Simulation summary

Within DFT-r2SCAN, CaSn2O5 in Cmcm is found to have an atomic volume of 14.3 Å^3/atom.